Calculated properties

Compound; Case; Functional; Remark; Result
reaction Ni(CH2CHCH2)(Cp)* → Ni(cyclo[CCHCHCHCH])(CH2CHCH2)* + H* on Ni/Si-terminated NiSi(111) precovered with 2.6 H per nm²; 1.16 nm² of surface per periodic cell; RPBE//rev-vdW-DF2; the layer rearranges into a higher form than its reference, and a lower one may exist; ΔETS relative to the clean surface (gas-phase reference for both) 0.27 eV
monoclinic ZrO2; N incorporated on the O sublattice next to Ti incorporated on the Zr sublattice, charge 0, spin 1/2, on the O site with 3 Zr at a mean 2.09 Å, about C1 symmetry, nucleus: Zr with 6 O at 2.03 to 2.28 Å and 1 N at 2.24 Å, 2.24 Å from the atom with the most spin; r²SCAN on HSE06 geometries; "hardly checked against measurements for such a metal; this charge is never the stable one; the isotropic part lacks core polarization; in a test radical the isotropic part was over 25% off the all-electron value"; b(⁹¹Zr) (axial hf coupling, A∥ = a + 2b) -0.46 MHz